DFT results

amorphous SiO2 with 4.1 OH per nm², RuO4 adsorbed on a full inhibitor layer of trimethoxy(phenyl)silane (bound by SiPh(OMe)3 + H* → SiC8H11O2* + CH4O; 2.1 per nm²), 1.45 nm² cell, gas at 10 Pa
functional: transition-state theory on HSE06-D3(BJ)//r²SCAN+rVV10
remark: not checked against measurements; one patch of a glass that a learned potential made; the slab has a lower form; with estimated vibrations
log10 of the equilibrium fractional coverage by the intact molecule at 250 °C, ignoring reactions: -7.0

non-crystalline InGaZnO4 formed by cooling at 270 kelvin per picosecond, O atom (bonded to 1 In, 1 Ga and 1 Zn; 2.80 Å from the defect) at interstitial H (charge -1; as H on metal; nearest metals Ga at 1.7 Å, Zn at 1.8 Å, Zn at 2.6 Å, In at 3.0 Å and Ga at 3.1 Å)
functional: DFT-r2SCAN
remark: not checked against measurements; a learned potential made the glass; usually not the lowest form at this charge; without the cell's charged background, about 0.2 eV higher per unit of positive charge; with the core hole its sign may differ
initial-state chemical shift of the O 1s binding energy from its mean in the defect-free film: -0.39 eV
initial-state O 1s core-level binding energy shift relative to the same atom in the defect-free structure: -0.11 eV